DFT results

Crystal & Symmetry & Case & Theory & Result \\
\hline
trigonal Al4TeSeS2 & P3m1 & - & optB86b-vdW & V/N 24.8 Å³ per atom \\
CoSb6Se2 & P-62m & on the lattice of CoSb6Te2 & DFT (PBEsol) & D(E_F) 0.628 states/eV per atom \\
monoclinic GaAlN2 & Cm & +1.2% biaxial strain in the (001) plane & HSE06@PBE & calculated minimum vertical band gap 3.897 eV \\
rhombohedral PtBiSb & R3 & - & r2SCAN meta-GGA & V/N 24.4 Å³ per atom \\